Computed values

crystal & system & method & remark & segregation energy from its most stable site in bulk NiSi (negative if bound) (mean per solute atom) [eV] \\
\hline
Cl at the asymmetric 104° grain boundary (2 -3 5)/(-1 0 -1) in MnP-type NiSi & lowest arrangement found, 3.16 solute atoms per nm² & r2SCAN meta-GGA & not checked against measurements; the solute changed the boundary's structure; a lower structure may exist & -5.07 \\